Simulation summary

Formula  Space group  System  Functional  Remark  Mean distance from Mg to 3 C neighbours (for the defect's Mg) [Å]
4H-SiC  P63mc  Mg on Si's site next to P on C's site, 4H polytype, charge +2, C3v symmetry  PBEsol at r²SCAN's lattice  the ground state's spin is unsure  2.077